First-principles data

At the DFT-r2SCAN level, AlNbO6Pb2 (Fm-3m, cubic) shows a bulk elastic modulus of 190 GPa.
At the WC level, RbInS2 (R-3m) shows a bulk elastic modulus of 47 GPa.
According to MACE-MPA-0 (machine-learned potential), As7B3Ga4 (R3, rhombohedral) has a bulk elastic modulus of 76 GPa.
At the DFT-r2SCAN level, Cl6Cs2NaSc double perovskite (at the lattice parameters of Cs2NaTbCl6) shows a bulk elastic modulus of 15 GPa.